The reaction Ru(cymene)(chd) → Ru(cymene)* + chd* (Ru(cymene)(chd) = (1,3-cyclohexadiene)(p-cymene)ruthenium) at a full inhibitor layer of bis(dimethylamino)dimethylsilane (bound by SiMe2(NMe2)2 → SiC6H17N2* + ½ H2; 1.9 per nm²) on clean Ru(0001) surface (supercell area 1.57 nm², p_gas = 10 Pa) was studied in transition-state theory on optB88-vdW//r2SCAN+rVV10 (remark: not checked against measurements; from a constrained structure, not a true saddle; the inhibitors move aside, over an unknown barrier; the top may be a constrained point on the way into the layer; with estimated vibrations), where its log10(k/s⁻¹) from the adsorbed state at 250 °C equals -31.3.